First-principles data

Mo(CH2CHCH2)Cp(CO)2 adsorbed on Mo(110) precovered with 9.1 CO per nm², supercell area of 1.75 nm² by r2SCAN+rVV10//rev-vdW-DF2 (remark: the same calculation in rev-vdW-DF2 missed its lab check on clean surfaces; it may split as it lands) -> change in adsorption energy from the clean surface (positive if weaker) 2.35 eV
α-quartz SiO2 [P3221], B on Si's site next to S on O's site, in its lowest form at each charge by r2SCAN meta-GGA (remark: the supercell may bias an open shell's anisotropy; not checked against measurements) -> slope of the formation energy with tensile biaxial strain in the (001) plane (charge 0) -61 meV/%, slope of the formation energy with tensile strain under uniaxial stress along [100] (charge 0, minimum over orientations) -76 meV/%, slope of the formation energy with tensile strain under uniaxial stress along [100] (charge 0, maximum over orientations) 17 meV/%